AlNbV2 [Fm-3m, no. 225], 300 K by r2SCAN -> cubic-to-harmonic force ratio in percent at classical thermal displacements 10, percent of heat-carrying phonon scattering due to four-phonon processes 8, coherences' conductivity κC as a percentage of total lattice thermal conductivity 1
Bi2SeS2 [R-3m], at 300 K by r2SCAN+rVV10 -> cubic-to-harmonic force ratio in percent at classical thermal displacements 20, percent of heat-carrying phonon scattering due to four-phonon processes 9, coherences' conductivity κC as a percentage of total lattice thermal conductivity 6
N2STh2 [P-3m1, no. 164], 300 K by r2SCAN -> cubic-to-harmonic force ratio in percent at classical thermal displacements 12, percent of heat-carrying phonon scattering due to four-phonon processes 5, coherences' conductivity κC as a percentage of total lattice thermal conductivity 0.00
Ba4NiO6 [R-3c, no. 167], 300 K by r2SCAN+U -> cubic-to-harmonic force ratio in percent at classical thermal displacements 17, percent of heat-carrying phonon scattering due to four-phonon processes 5, coherences' conductivity κC as a percentage of total lattice thermal conductivity 9
LaMnO6Sb [P312, no. 149], 300 K by r2SCAN+U -> cubic-to-harmonic force ratio in percent at classical thermal displacements 14, percent of heat-carrying phonon scattering due to four-phonon processes 5, coherences' conductivity κC as a percentage of total lattice thermal conductivity 2
Mn3O8Pd [R-3m, no. 166], 600 K by r2SCAN+U+rVV10 -> cubic-to-harmonic force ratio in percent at classical thermal displacements 18, percent of heat-carrying phonon scattering due to four-phonon processes 7, coherences' conductivity κC as a percentage of total lattice thermal conductivity 2
BBi3O9Te [P6_3, no. 173], 300 K by r2SCAN -> cubic-to-harmonic force ratio in percent at classical thermal displacements 13, percent of heat-carrying phonon scattering due to four-phonon processes 8, coherences' conductivity κC as a percentage of total lattice thermal conductivity 17
CuFO2 [C222_1, no. 20], 300 K by r2SCAN+rVV10 -> cubic-to-harmonic force ratio in percent at classical thermal displacements 16, percent of heat-carrying phonon scattering due to four-phonon processes 10, coherences' conductivity κC as a percentage of total lattice thermal conductivity 3